Calculated properties

Compound & Case & Theory & Remark & Apparent barrier (transition state vs. separated reactants) [eV] & Surface reaction barrier starting from the adsorbed state [eV] & Reaction energy before product desorption, relative to the separated reactants [eV] & ΔE_r for non-interacting reactants going to non-interacting products [eV] \\
\hline
a-SiO₂ (4.1 OH/nm²) & reaction [C2H5O]* + MoCl5 → Cl* + [C2H5O]MoCl4 at a full inhibitor layer of ethanol (bound by EtOH + OH* → C2H5O* + H2O; 3.4 per nm²), less one molecule per cell,, 1.45 nm² cell & optB88-vdW//r²SCAN+rVV10 & not checked against measurements; one patch of a glass that a learned potential made; the slab has a lower form & 0.24 & 1.40 & -0.62 & 0.08 \\